{"formula": "triclinic Sn4Sc4Mg4PN11", "sg": "P1", "case": "far pair", "xc": "r2SCAN+D3(BJ)", "E_int of the pair (< 0 for attraction) [eV]": -0.695}